DFT results

formula  system  functional  remark  reverse activation energy relative to the adsorbed products [eV]
α-cristobalite SiO2(101) with a single-silanol density of 4.9 nm⁻²  reaction In-O-H* + GaMe3 → In-O-GaMe2* + CH4 (next cycle's ligand exchange; following O-H* + InMe3 → O-InMe2* + CH4 and then O-InMe2* + H2O → O-InMe(OH)* + CH4 and then O-InMe(OH)* + H2O → O-In(OH)2* + CH4; the grafted In is bonded to one O and one OH of the surface), 1.63 nm² cell  HSE06-D3(BJ)//r2SCAN+rVV10 with a ωB97M-V cluster correction  r2SCAN+rVV10 missed its lab check on barriers; a barrierless path may exist; a higher saddle may lie on the way; the saddle covers only a later part of the step; the saddle covers only part of the step; the starting surface has a lower form  1.22